First-principles data

[PET-OMAD-S+D3(BJ) (machine-learned potential)] AgInCl4 (C2/m), -0.75% biaxial strain in the (100) plane: volume = 23.1 Å³ per atom